Simulation summary

Zirconium at the gallium position complexed with aluminum at the gallium position (ZrGa–AlGa) in beta-Ga2O3 in #12 (charge +1, on the Ga site with 6 O at 1.94 to 2.07 Å, atom: O with 1 Ga at 1.87 Å, 1 Al at 1.91 Å and 1 Zr at 2.02 Å, 1.9 Å from the defect) was studied in r2SCAN ΔSCF (remark: such values missed their lab check), where its ΔEB(O 1s) relative to the same site in the perfect lattice equals 0.66 eV, its O 1s core-level shift with respect to the site-averaged pristine bulk value equals 0.44 eV, its initial-state contribution to the O 1s core-level shift relative to the same site in the perfect crystal equals 0.58 eV and its final-state term of the O 1s CLS (referenced to the equivalent site in the defect-free bulk) equals 0.08 eV.
N on O's site next to N on O's site in HfO2 in Pca21 (in its lowest form at each charge) was studied in DD-r2SCAN (remark: not checked against measurements), where its relaxation volume ΔV_rel of the +3 charge state, Fermi energy at the valence band edge equals 11.1 Å^3 and its relaxation volume in charge state +3 with the Fermi level at the conduction band minimum equals 16.5 Å^3.
Argon hopping between interstitial positions in Al1 Mo3 in #223 was studied in r2SCAN meta-GGA (remark: not checked against measurements), where its migration energy for three-dimensional diffusion excluding zero-point energy equals 0.37 eV and its migration energy for three-dimensional diffusion including zero-point energy equals 0.36 eV.
the elementary step HCOOH* ⟶ CHOH* + O* on a Ru(0001) surface precovered with trimethylenemethane, C(CH2)3, at 2.9 nm⁻² (1.02 nm² cell, tmm: trimethylenemethane) was studied in RPBE//rev-vdW-DF2 (remark: the barrier may be too high, as the path starts above the reactants' lowest state; the reactant is unbound in this method, so this means little), where its forward activation barrier from the adsorbed reactant equals 1.04 eV.